Simulation summary

dangling bond of Si3≡C• type near the SiO₂ interface with both polar faces of 4H-SiC (model 4), 0.8 Å into the 4H-SiC from interface 2, the C face, (000-1), of 4H-SiC against SiO2, total charge 0, reaction: C• + H2 → C-H + H | HISS (remark: one path at one site in one model; the same calculation in HSE06 missed its lab check) | ΔE‡ (forward): 0.50 eV | barrier height for the reverse reaction: 0.47 eV | energy change of the reaction (products minus reactants): 0.02 eV
Y-doped tetragonal (P42/nmc) ZrO₂ with Y on 6.25% of cation sites and compensating vacancies on 1.56% of O sites, epitaxially strained to the (111) plane of the polar phase at +1% biaxial strain, in its own lowest-energy orientation, single Zr₃₀Y₂O₆₃ SQS | LDA (remark: not checked against measurements) | average high-frequency dielectric constant ε_∞: 5.47
Ga₂Br₆ as a crystalline solid, molecular crystal, space group P21/c, Z = 2 in the primitive cell | rev-vdW-DF2 | average Ga–Br bond length: 2.390 Å | closest approach of bromine atoms in different molecules: 3.79 Å | closest approach of bromine and gallium atoms in different molecules: 4.39 Å
TiN(111) + 1 ML O (next-layer N sites) + 1/3 ML H (on O), reaction O-H* + MoO2Cl2 → O-MoO2Cl* + HCl, supercell area 0.93 nm², p_gas = 10 Pa | transition-state theory on optB88-vdW//r2SCAN+rVV10 (remark: r2SCAN+rVV10 missed its lab check on sticking probabilities; crowded by its periodic images; the adsorbed molecule is an ion; the path was followed in a higher electronic state) | log10(r_net / s⁻¹) per site at 150 °C, competing reactions neglected: 3.4 | log10(r_net / s⁻¹) per site at 250 °C, competing reactions neglected: 3.0 | log10(r_net / s⁻¹) per site at 350 °C, competing reactions neglected: 2.4 | log10(r_net / s⁻¹) per site at 450 °C, competing reactions neglected: 2.0